tetragonal Hf1 N4 Nb1 Ti2 [P4mm], As substitutional on N (AsN) (next to 1 Hf, 4 Nb and 1 Ti), 1 in 16 / PBEsol / substitution energy E_sub: 4.83 eV
Ta2TiC3 [P-3m1], neutral Ta vacancy (site 2 of 2), 48-atom cell / PBEsol / DOS within ~0.4 eV of EF: 0.273 states/eV per atom